Computed values

Within PBEsol, the band of the twist of CH2 bonded to C and Ru (mixed with the rock of CH2 bonded to C and Ru; the lower in wavenumber of 2 such; one mode per cell) at the reacting site after the step Ru(dmbd)(CO)3 → Ru(dmbd)(CO)2* + CO (dmbd = 2,3-dimethylbutadiene) on β-Si3N4(0001) surface terminated with 6.0 NH2 and 6.0 NH per nm² (cell area 1.5 nm²) (remark: not checked against measurements; the product may have lower forms) is found to have an infrared band strength per cell for out-of-plane polarisation of 6.6 km/mol.